First-principles data

## NbRh [#51], +2% strain applied along the [010] axis
DFT-PBE results
calculated band gap: 0.00 eV
lab value: unstrained NbRh (B19, Pmma): band gap 0 eV (a metal, no gap)

## zinc blende gallium arsenide [#216], +1.5% shear deformation between [110] and [001]
GW (G0W0 from PBE) results
calculated band gap: 0.93 eV
lab value: unstrained GaAs (F-43m): band gap 1.42 eV (300 K, bulk)

## Li6PAs [#187], biaxially strained by +4.5% in the (10-10) plane, cell otherwise fixed
HSE06@PBE results
calculated band gap: 1.29 eV

## PtNi3GeSi3 [#6], +1.5% shear deformation between [010] and [100]
DFT-PBE results
calculated band gap: 0.00 eV

## TaNb4N5 [#8], -2% strain applied along the [001] axis
DFT-r2SCAN results
calculated band gap: 0.00 eV

## MoSeTe [P-6m2]
HSE03 results
calculated band gap: 0.79 eV

## monoclinic sodium hydroxide, -1.5% strain applied along the [010] axis
GW (G0W0 from PBE) results
calculated band gap: 5.84 eV

## half-Heusler LuNiSb [#216], biaxially strained by +3.6% in the (111) plane, cell otherwise fixed
PBE0 results
calculated band gap: 0.88 eV